DFT results

r²SCAN+U predicts that V3Ca2Sr3O13 (P-1) has a volume of 14.4 Å³/atom.
DFT (r2SCAN) gives WTl4O5 (I4) a volume of 18.2 Å³/atom.